1. ScBi3O4Se2 (space group Amm2): SevenNet-0 (machine-learned potential) (remark: doubtful: the cell and its end members may not have kept one structure) mixing energy relative to Bi2O2Se and Sc2O2Se in the I4/mmm structure 13.72 meV per atom